DFT results

* MgGa2S2Te2 (space group P1): GGA-PBEsol static k value 10.6
* CdZn5Se4S2 (space group P31m): GGA-PBEsol (remark: doubtful) static k value 10.0